NiRh2Se4 (space group C2/m, No. 12); r2SCAN; G 39.4 GPa; E 101 GPa; negative ratio of transverse to axial strain 0.29; density ρ 7.48 g cm⁻³; bulk modulus −V(∂P/∂V) 75.1 GPa; universal anisotropic index 0.93